Calculated properties

compound, symmetry, case, theory, remark, result
TaNb2S3Se3, P3m1, -, HSE06+D3(BJ), -, density of states within about 0.2 eV of the Fermi level 0.454 states/eV per atom
Cu₂VTe₃Se, Cm, -, LDA+U, -, density of states within about 0.2 eV of the Fermi level 0.569 states/eV per atom
potarite (PdHg), -, under +3% shear between [100] and [001], r²SCAN, -, density of states within about 0.2 eV of the Fermi level 0.259 states/eV per atom; mean Fermi velocity 10.29 10⁵ m/s; energy relative to the unstrained cell 3.169 meV/atom; shear stress 1.754 GPa
TiPtSe₂Te₂, P3m1, "+3% strain along [1-100], no Poisson relaxation", rev-vdW-DF2, -, "density of states within about 0.2 eV of the Fermi level 0.505 states/eV per atom; energy relative to the unstrained cell 6.970 meV/atom; uniaxial stress, positive in tension 3.020 GPa"
Ga₂ZnN, Cmcm, -, GGA-PBEsol, -, density of states within about 0.2 eV of the Fermi level 0.196 states/eV per atom
Y₃SnC, Pm-3m, -, HSE, -, density of states within about 0.2 eV of the Fermi level 0.364 states/eV per atom
ZrTi2PtSi4, Pm, -0.8% biaxial strain in the (001) plane, optPBE-vdW, -, density of states within about 0.2 eV of the Fermi level 0.509 states/eV per atom
CaCdGa3, I-4m2, -, r²SCAN+SOC, -, density of states within about 0.2 eV of the Fermi level 0.204 states/eV per atom
AgCuCoSn, Pmmm, under +4.5% shear between [010] and [100], optB88-vdW, -, density of states within about 0.2 eV of the Fermi level 0.727 states/eV per atom; mean Fermi velocity 3.293 10⁵ m/s; energy relative to the unstrained cell 7.917 meV/atom; shear stress 3.656 GPa
Ti5Te4, I4/m, -, GGA-PBEsol, -, density of states within about 0.2 eV of the Fermi level 0.739 states/eV per atom
Hf₂ZrTiSi₄, Pm, -, LDA, -, density of states within about 0.2 eV of the Fermi level 0.277 states/eV per atom
CuAu-type NbIr, -, -, r²SCAN, -, density of states within about 0.2 eV of the Fermi level 0.776 states/eV per atom; mean Fermi velocity 6.415 10⁵ m/s
Ti₄SnSiC₂, P-6m2, -, HSE, -, density of states within about 0.2 eV of the Fermi level 0.308 states/eV per atom
V2Ni3Pd3, Fmmm, on the lattice of V2Pd3Au3, r²SCAN, doubtful, density of states within about 0.2 eV of the Fermi level 1.111 states/eV per atom; spin polarisation near the Fermi level 81.90 %; shear modulus (Hill average) 39.43 GPa; Young's modulus (Hill average) 92.22 GPa; largest spin moment on one atom 2.325 μB; Poisson's ratio (Hill average) 0.169
K₂TaBr₆, Fm-3m, "biaxial ε_∥ = +1.5%, (001) plane", r²SCAN, -, "density of states within about 0.2 eV of the Fermi level 0.995 states/eV per atom; energy relative to the unstrained cell 0.794 meV/atom; mean in-plane stress, positive in tension 0.259 GPa"
TiMo₂TaSi₄, Pmm2, "+2.4% (100) biaxial strain, out-of-plane dimension fixed", AM05, doubtful, density of states within about 0.2 eV of the Fermi level 0.459 states/eV per atom